{"compound": "ordered Cd₀.₇₅Hg₀.₂₅Te (112̄0) surface", "space_group": "P3m1", "system": "11.5 Å thick film", "method": "DFT (PBEsol)", "ionization potential (IP) [eV]": 5.23}
{"compound": "Ti2TaNbO8", "space_group": "Immm", "system": "(010) surface, 9.9 Å film", "method": "HSE06 hybrid DFT", "remark": "doubtful: it includes the strain energy of another functional's geometry", "surface energy σ [J m-2]": 0.87}